Q: What does RPBE on r²SCAN geometries give for Cu substituting for Ti in amorphous TiSi (average over sites) (remark: not checked against measurements; a learned potential made the glass; other atoms move most in some hops; sites were chosen for an easy hop of the host's atom)?
A: The hopping barrier to a neighbouring vacant Ti site is 0.13 eV.